Calculated properties

1. CrH2 (Fm-3m): DFT-PBE B$_{0}$ 148 GPa